Mo₂CrLiO₈ (#2) / r2SCAN+U / elastic stiffness C11 173 GPa / elastic stiffness C12 53.5 GPa / elastic stiffness C13 31.3 GPa / elastic stiffness C22 161 GPa / elastic stiffness C23 54.0 GPa / elastic stiffness C33 68.3 GPa
GaHfScGe₃ (#38) / r²SCAN / elastic stiffness C11 206 GPa / elastic stiffness C12 86.7 GPa / elastic stiffness C13 50.1 GPa / elastic stiffness C22 191 GPa / elastic stiffness C23 58.9 GPa / elastic stiffness C33 141 GPa
ScAgTe₂O₈ (#65) / r²SCAN / elastic stiffness C11 404 GPa / elastic stiffness C12 44.4 GPa / elastic stiffness C13 130 GPa / elastic stiffness C22 181 GPa / elastic stiffness C23 86.2 GPa / elastic stiffness C33 333 GPa
AuIrBa₂ (#11) / r²SCAN / elastic stiffness C46 1.3 GPa
Au₂VTi₅ (#115) / r²SCAN / elastic stiffness C11 266 GPa / elastic stiffness C12 92.4 GPa / elastic stiffness C13 79.4 GPa / elastic stiffness C33 265 GPa / elastic stiffness C44 73.2 GPa / elastic stiffness C66 70.0 GPa
Ir₂Mg₂La (#139) / r²SCAN / elastic stiffness C11 144 GPa / elastic stiffness C12 47.3 GPa / elastic stiffness C13 81.0 GPa / elastic stiffness C33 166 GPa / elastic stiffness C44 7.6 GPa / elastic stiffness C66 35.6 GPa
TlLuS2 (R-3m) / r²SCAN / elastic stiffness C11 98.9 GPa / elastic stiffness C12 26.3 GPa / elastic stiffness C13 31.3 GPa / elastic stiffness C33 96.2 GPa / elastic stiffness C44 28.7 GPa / elastic stiffness C14 10.2 GPa
NiMnO₃H (#36) / r2SCAN+U / elastic stiffness C44 54.7 GPa / elastic stiffness C55 57.7 GPa / elastic stiffness C66 64.5 GPa
ZrYN₂ (#166) / r²SCAN / elastic stiffness C11 417 GPa / elastic stiffness C12 107 GPa / elastic stiffness C13 121 GPa / elastic stiffness C33 414 GPa / elastic stiffness C44 165 GPa / elastic stiffness C14 13.7 GPa
Pb₄Rb₂O₇ (#2) / r²SCAN / elastic stiffness C11 124 GPa / elastic stiffness C12 21.4 GPa / elastic stiffness C13 18.7 GPa / elastic stiffness C22 70.9 GPa / elastic stiffness C23 26.9 GPa / elastic stiffness C33 48.1 GPa
Sn₇F₁₆ (#15) / r2SCAN+rVV10 / elastic stiffness C11 34.0 GPa / elastic stiffness C12 7.4 GPa / elastic stiffness C13 25.7 GPa / elastic stiffness C22 40.3 GPa / elastic stiffness C23 12.6 GPa / elastic stiffness C33 50.1 GPa
C₃H₄ON₂S (#2) / r2SCAN+rVV10 / elastic stiffness C11 22.2 GPa / elastic stiffness C12 8.1 GPa / elastic stiffness C13 17.6 GPa / elastic stiffness C22 34.5 GPa / elastic stiffness C23 17.5 GPa / elastic stiffness C33 36.2 GPa
Ti₁₀Si₃As₃ (#189) / r²SCAN / elastic stiffness C11 258 GPa / elastic stiffness C12 132 GPa / elastic stiffness C13 52.8 GPa / elastic stiffness C33 292 GPa / elastic stiffness C44 64.9 GPa
MgSnP14 (Pnma) / r²SCAN / elastic stiffness C11 26.3 GPa / elastic stiffness C12 7.1 GPa / elastic stiffness C13 7.4 GPa / elastic stiffness C22 173 GPa / elastic stiffness C23 15.9 GPa / elastic stiffness C33 33.9 GPa
Ta8Nb3 (C2/m) / r²SCAN / elastic stiffness C44 58.5 GPa / elastic stiffness C55 56.1 GPa / elastic stiffness C66 56.5 GPa / elastic stiffness C15 -0.2 GPa / elastic stiffness C25 -0.8 GPa / elastic stiffness C35 0.7 GPa
GaMn₆MgGe₅ (#8) / r²SCAN / elastic stiffness C46 -1.1 GPa
Ga₄Cu₂Mg₃ (#12) / r²SCAN / elastic stiffness C11 103 GPa / elastic stiffness C12 54.8 GPa / elastic stiffness C13 63.5 GPa / elastic stiffness C22 142 GPa / elastic stiffness C23 55.4 GPa / elastic stiffness C33 79.3 GPa
Y2CuO4 (Cmce) / r²SCAN (remark: elastically unstable) / elastic stiffness C44 45.1 GPa / elastic stiffness C55 18.0 GPa / elastic stiffness C66 -9.9 GPa
Nb₄N₅ (#87) / r²SCAN / elastic stiffness C11 548 GPa / elastic stiffness C12 125 GPa / elastic stiffness C13 149 GPa / elastic stiffness C33 684 GPa / elastic stiffness C44 136 GPa / elastic stiffness C66 164 GPa
LaRuIn (C2/m) / r²SCAN / elastic stiffness C46 7.3 GPa
Al₂Ni₂₁B₆ (#225) / r²SCAN / elastic stiffness C11 363 GPa / elastic stiffness C12 181 GPa / elastic stiffness C44 104 GPa
BaSr2Pt9 (R-3m) / r²SCAN / elastic stiffness C11 220 GPa / elastic stiffness C12 103 GPa / elastic stiffness C13 103 GPa / elastic stiffness C33 255 GPa / elastic stiffness C44 62.8 GPa / elastic stiffness C14 13.2 GPa
InMg₂Y₃ (#164) / r²SCAN / elastic stiffness C11 110 GPa / elastic stiffness C12 29.6 GPa / elastic stiffness C13 15.2 GPa / elastic stiffness C33 120 GPa / elastic stiffness C44 27.5 GPa / elastic stiffness C14 18.6 GPa
PtNiSbO₆ (#102) / r2SCAN+U / elastic stiffness C11 255 GPa / elastic stiffness C12 189 GPa / elastic stiffness C13 151 GPa / elastic stiffness C33 441 GPa / elastic stiffness C44 92.0 GPa / elastic stiffness C66 188 GPa
Sn(SO₄)₂·2H₂O (#14) / r2SCAN+rVV10 / elastic stiffness C11 79.0 GPa / elastic stiffness C12 10.9 GPa / elastic stiffness C13 22.1 GPa / elastic stiffness C22 41.0 GPa / elastic stiffness C23 27.0 GPa / elastic stiffness C33 61.3 GPa
Ho3Co2Ge4 (C2/m) / r²SCAN / elastic stiffness C44 55.5 GPa / elastic stiffness C55 53.7 GPa / elastic stiffness C66 82.3 GPa / elastic stiffness C15 8.0 GPa / elastic stiffness C25 10.4 GPa / elastic stiffness C35 -17.8 GPa
AsSe₂ (#12) / r2SCAN+rVV10 / elastic stiffness C44 3.8 GPa / elastic stiffness C55 9.2 GPa / elastic stiffness C66 25.6 GPa / elastic stiffness C15 3.7 GPa / elastic stiffness C25 -2.0 GPa / elastic stiffness C35 -1.6 GPa
Bi₃CaS₆ (#11) / r2SCAN+rVV10 / elastic stiffness C11 79.9 GPa / elastic stiffness C12 29.5 GPa / elastic stiffness C13 34.2 GPa / elastic stiffness C22 94.3 GPa / elastic stiffness C23 25.1 GPa / elastic stiffness C33 59.9 GPa
BaK₂S₁₂O₁₂ (#13) / r²SCAN / elastic stiffness C44 4.0 GPa / elastic stiffness C55 7.9 GPa / elastic stiffness C66 6.1 GPa / elastic stiffness C15 3.3 GPa / elastic stiffness C25 -0.4 GPa / elastic stiffness C35 4.1 GPa
Zn₄Cu₅Sr₂ (#69) / r²SCAN / elastic stiffness C44 30.4 GPa / elastic stiffness C55 49.5 GPa / elastic stiffness C66 27.8 GPa
Ag₅MgSc₄ (#123) / r²SCAN / elastic stiffness C11 107 GPa / elastic stiffness C12 71.6 GPa / elastic stiffness C13 70.9 GPa / elastic stiffness C33 112 GPa / elastic stiffness C44 48.1 GPa / elastic stiffness C66 52.2 GPa
Sr2Au3Sn (Pmm2) / r²SCAN / elastic stiffness C11 53.1 GPa / elastic stiffness C12 31.3 GPa / elastic stiffness C13 38.1 GPa / elastic stiffness C22 122 GPa / elastic stiffness C23 59.3 GPa / elastic stiffness C33 115 GPa